DFT results

PET-OMat-S (machine-learned potential) run on RuNiGe2 (P21) finished: formation energy from the elements = -0.25 eV/atom
DFT (PBEsol) run on HfTiTa2Si8 (Pm), neutral Ta(Si) (site 3 of 8), 24-atom supercell, elemental reference states (remark: doubtful: it includes the strain energy of another functional's geometry) finished: defect formation energy = 1.63 eV
DFT (PBEsol) run on Ba3Sr3P4O16 (C2/m), Cl(O) (site 1 of 6), 1 in every 16 substituted finished: total spin moment ms of the cell = 1 μB, maximum local spin moment = 0.104 μB
DFT (PBE) run on (110) RhPt surface (P4/mmm), 9.6 Å thick finished: electron work function = 5.43 eV